## Hf0.5Zr0.5O2, polar orthorhombic phase (Pca21), lattice-matched to the polar phase's (111) plane under +3% biaxial strain, own minimum-energy orientation, cation disorder from a single Hf16Zr16O64 SQS
r²SCAN results
remark: not checked against measurements
ΔE relative to the polar Pca2_1 film: 0.0 meV per formula unit

## polar orthorhombic ZrO2 (space group 29) with cation-site Sr at 3.12% and compensating O vacancies on 1.56% of the O sublattice, lattice-matched to the polar phase's (001) plane under +3% biaxial strain, own minimum-energy orientation, cation disorder from a single Zr31SrO63 SQS
PBEsol results
remark: not checked against measurements
ΔE relative to the polar Pca2_1 film: -22.6 meV per formula unit

## Hf0.5Zr0.5O2 in the antipolar Pbca structure with a cation-site Si doping level of 6.25%, lattice-matched to the polar phase's (001) plane under -2% biaxial strain, own minimum-energy orientation, cation disorder from a single Hf15Zr15Si2O64 SQS
r2SCAN+rVV10 results
remark: not checked against measurements
ΔE relative to the polar Pca2_1 film: -11.5 meV per formula unit

## Ca-doped antipolar orthorhombic Pbca ZrO2 with 3.12% Ca on the cation sites and 1.56% charge-compensating O vacancies on the O sites, lattice-matched to the polar phase's (111) plane under -3% biaxial strain, own minimum-energy orientation, cation disorder from a single Zr31CaO63 SQS
LDA results
remark: not checked against measurements
ΔE relative to the polar Pca2_1 film: -20.7 meV per formula unit

## Hf0.5Zr0.5O2 (Pca2₁) doped with Ti at 6.25% of the cation sublattice, lattice-matched to the polar phase's (111) plane under 0% biaxial strain, own minimum-energy orientation, cation disorder from a single Hf15Zr15Ti2O64 SQS
r2SCAN+rVV10 results
remark: not checked against measurements
ΔE relative to the polar Pca2_1 film: 0.0 meV per formula unit

## Ba-doped antipolar orthorhombic Pbca ZrO2 with 3.12% Ba on the cation sites and 1.56% charge-compensating O vacancies on the O sites, lattice-matched to the polar phase's (001) plane under -1% biaxial strain, own minimum-energy orientation, cation disorder from a single Zr31BaO63 SQS
r2SCAN+rVV10 results
remark: not checked against measurements
ΔE relative to the polar Pca2_1 film: -19.2 meV per formula unit

## HfO2 (Pca2₁) doped with Ce at 6.25% of the cation sublattice, lattice-matched to the polar phase's (111) plane under -3% biaxial strain, own minimum-energy orientation, cation disorder from a single Hf30Ce2O64 SQS
PBEsol results
remark: not checked against measurements
ΔE relative to the polar Pca2_1 film: -0.8 meV per formula unit

## t-ZrO2:Gd (P42/nmc) with 6.25% Gd on the cation sublattice and 1.56% charge-compensating V_O on the O sublattice, lattice-matched to the polar phase's (001) plane under +1% biaxial strain, own minimum-energy orientation, cation disorder from a single Zr30Gd2O63 SQS
HSE06 on r2SCAN+rVV10 geometries results
remark: the same calculation in r2SCAN+rVV10 missed its lab check
ΔE relative to the polar Pca2_1 film: 20.6 meV per formula unit

## P21/c HfO2 with 3.12% of the cations replaced by Mg, charge-balanced by O vacancies at 1.56% site concentration, lattice-matched to the polar phase's (001) plane under -2% biaxial strain, own minimum-energy orientation, cation disorder from a single Hf31MgO63 SQS
PBEsol results
remark: not checked against measurements
ΔE relative to the polar Pca2_1 film: -48.0 meV per formula unit

## La-doped antipolar orthorhombic Pbca Hf0.5Zr0.5O2 with 6.25% La on the cation sites and 1.56% charge-compensating O vacancies on the O sites, lattice-matched to the polar phase's (111) plane under 0% biaxial strain, own minimum-energy orientation, cation disorder from a single Hf15Zr15La2O63 SQS
r2SCAN+rVV10 results
remark: not checked against measurements
ΔE relative to the polar Pca2_1 film: -10.2 meV per formula unit

## Ge-substituted Hf0.5Zr0.5O2 with the tetragonal P42/nmc structure and an Ge cation fraction of 6.25%, lattice-matched to the polar phase's (001) plane under 0% biaxial strain, own minimum-energy orientation, cation disorder from a single Hf15Zr15Ge2O64 SQS
LDA results
remark: the same calculation in r2SCAN+rVV10 missed its lab check; the tetragonal cell is distorted, and is tetragonal only on average
ΔE relative to the polar Pca2_1 film: 3.3 meV per formula unit

## ZrO2, polar orthorhombic phase (Pca21), +1% biaxial strain relative to the polar phase's (001) plane, lowest-energy orientation for this phase
HSE06 on r2SCAN+rVV10 geometries results
remark: not checked against measurements
ΔE relative to the polar Pca2_1 film: -5.0 meV per formula unit

## Y-doped antipolar orthorhombic Pbca ZrO2 with 6.25% Y on the cation sites and 1.56% charge-compensating O vacancies on the O sites, lattice-matched to the polar phase's (001) plane under +2% biaxial strain, own minimum-energy orientation, cation disorder from a single Zr30Y2O63 SQS
r2SCAN+rVV10 results
remark: not checked against measurements
ΔE relative to the polar Pca2_1 film: -17.8 meV per formula unit

## polar orthorhombic HfO2 (space group 29) with cation-site Sr at 3.12% and compensating O vacancies on 1.56% of the O sublattice, lattice-matched to the polar phase's (001) plane under +1% biaxial strain, own minimum-energy orientation, cation disorder from a single Hf31SrO63 SQS
r²SCAN results
remark: not checked against measurements
ΔE relative to the polar Pca2_1 film: -5.7 meV per formula unit

## polar orthorhombic HfO2 (space group 29) with cation-site Ba at 3.12% and compensating O vacancies on 1.56% of the O sublattice, lattice-matched to the polar phase's (001) plane under -1% biaxial strain, own minimum-energy orientation, cation disorder from a single Hf31BaO63 SQS
r²SCAN results
remark: not checked against measurements
ΔE relative to the polar Pca2_1 film: 0.0 meV per formula unit

## Hf0.5Zr0.5O2 (Pca2₁) doped with Ce at 6.25% of the cation sublattice, lattice-matched to the polar phase's (001) plane under +1% biaxial strain, own minimum-energy orientation, cation disorder from a single Hf15Zr15Ce2O64 SQS
r²SCAN results
remark: not checked against measurements
ΔE relative to the polar Pca2_1 film: -4.6 meV per formula unit

## antipolar orthorhombic (Pbca) HfO2, clamped to the polar phase's (001) plane at 0% biaxial strain, in its own lowest orientation
PBEsol results
remark: not checked against measurements
ΔE relative to the polar Pca2_1 film: -15.7 meV per formula unit

## t-ZrO2:Sc (P42/nmc) with 6.25% Sc on the cation sublattice and 1.56% charge-compensating V_O on the O sublattice, lattice-matched to the polar phase's (111) plane under -2% biaxial strain, own minimum-energy orientation, cation disorder from a single Zr30Sc2O63 SQS
HSE06 on r2SCAN+rVV10 geometries results
remark: the same calculation in r2SCAN+rVV10 missed its lab check
ΔE relative to the polar Pca2_1 film: -7.6 meV per formula unit

## P21/c Hf0.5Zr0.5O2 with 6.25% of the cations replaced by Ga, charge-balanced by O vacancies at 1.56% site concentration, lattice-matched to the polar phase's (111) plane under -1% biaxial strain, own minimum-energy orientation, cation disorder from a single Hf15Zr15Ga2O63 SQS
PBEsol results
remark: not checked against measurements; the monoclinic phase is strongly distorted
ΔE relative to the polar Pca2_1 film: -1.1 meV per formula unit

## P21/c HfO2 with 6.25% of the cations replaced by Al, charge-balanced by O vacancies at 1.56% site concentration, lattice-matched to the polar phase's (001) plane under -1% biaxial strain, own minimum-energy orientation, cation disorder from a single Hf30Al2O63 SQS
LDA results
remark: not checked against measurements
ΔE relative to the polar Pca2_1 film: -35.1 meV per formula unit

## tetragonal (P42/nmc) Hf0.5Zr0.5O2 with Y on 6.25% of the cation sites and compensating vacancies on 1.56% of the O sites, clamped to the polar phase's (001) plane at +3% biaxial strain, in its own lowest orientation, one quasi-random Hf15Zr15Y2O63 cell
LDA results
remark: the same calculation in r2SCAN+rVV10 missed its lab check; the tetragonal cell is distorted, and is tetragonal only on average
ΔE relative to the polar Pca2_1 film: 6.0 meV per formula unit

## HfO2 (Pca2₁) doped with Ti at 6.25% of the cation sublattice, lattice-matched to the polar phase's (111) plane under +3% biaxial strain, own minimum-energy orientation, cation disorder from a single Hf30Ti2O64 SQS
LDA results
remark: not checked against measurements
ΔE relative to the polar Pca2_1 film: 0.0 meV per formula unit

## Mg-doped antipolar orthorhombic Pbca ZrO2 with 3.12% Mg on the cation sites and 1.56% charge-compensating O vacancies on the O sites, lattice-matched to the polar phase's (001) plane under 0% biaxial strain, own minimum-energy orientation, cation disorder from a single Zr31MgO63 SQS
HSE06 on r2SCAN+rVV10 geometries results
remark: not checked against measurements
ΔE relative to the polar Pca2_1 film: -3.1 meV per formula unit

## Al-doped antipolar orthorhombic Pbca ZrO2 with 6.25% Al on the cation sites and 1.56% charge-compensating O vacancies on the O sites, lattice-matched to the polar phase's (111) plane under -1% biaxial strain, own minimum-energy orientation, cation disorder from a single Zr30Al2O63 SQS
LDA results
remark: not checked against measurements; the polar phase is strongly distorted
ΔE relative to the polar Pca2_1 film: -0.7 meV per formula unit

## Ca-doped antipolar orthorhombic Pbca Hf0.5Zr0.5O2 with 3.12% Ca on the cation sites and 1.56% charge-compensating O vacancies on the O sites, lattice-matched to the polar phase's (111) plane under 0% biaxial strain, own minimum-energy orientation, cation disorder from a single Zr16Hf15CaO63 SQS
HSE06 on r2SCAN+rVV10 geometries results
remark: not checked against measurements
ΔE relative to the polar Pca2_1 film: -8.7 meV per formula unit

## antipolar orthorhombic (Pbca) Hf0.5Zr0.5O2 with Al on 6.25% of the cation sites and compensating vacancies on 1.56% of the O sites, clamped to the polar phase's (111) plane at -1% biaxial strain, in its own lowest orientation, one quasi-random Hf15Zr15Al2O63 cell
r2SCAN+rVV10 results
remark: not checked against measurements
ΔE relative to the polar Pca2_1 film: -0.5 meV per formula unit

## polar orthorhombic HfO2 (space group 29) with cation-site Ca at 3.12% and compensating O vacancies on 1.56% of the O sublattice, lattice-matched to the polar phase's (111) plane under +3% biaxial strain, own minimum-energy orientation, cation disorder from a single Hf31CaO63 SQS
PBEsol results
remark: not checked against measurements
ΔE relative to the polar Pca2_1 film: 0.0 meV per formula unit

## Sc-doped antipolar orthorhombic Pbca Hf0.5Zr0.5O2 with 6.25% Sc on the cation sites and 1.56% charge-compensating O vacancies on the O sites, lattice-matched to the polar phase's (001) plane under -2% biaxial strain, own minimum-energy orientation, cation disorder from a single Hf15Zr15Sc2O63 SQS
LDA results
remark: not checked against measurements
ΔE relative to the polar Pca2_1 film: -45.1 meV per formula unit

## ZrO2 (Pca2₁) doped with Ti at 6.25% of the cation sublattice, lattice-matched to the polar phase's (111) plane under +1% biaxial strain, own minimum-energy orientation, cation disorder from a single Zr30Ti2O64 SQS
PBEsol results
remark: not checked against measurements
ΔE relative to the polar Pca2_1 film: 0.0 meV per formula unit

## tetragonal (P42/nmc) ZrO2 with Ge on 6.25% of the cation sites, clamped to the polar phase's (001) plane at 0% biaxial strain, in its own lowest orientation, one quasi-random Zr30Ge2O64 cell
r²SCAN results
remark: the same calculation in r2SCAN+rVV10 missed its lab check; the tetragonal cell has distorted in this method
ΔE relative to the polar Pca2_1 film: -9.5 meV per formula unit

## orthorhombic (oIII, Pca2_1) HfO2 with 1.56% of its oxygen sites left vacant without charge compensation, Hf32O63 supercell in its lowest-energy orientation, clamped to the +2% biaxially strained (001) plane of the polar phase
PBEsol results
remark: not checked against measurements
ΔE relative to the polar Pca2_1 film: -9.7 meV per formula unit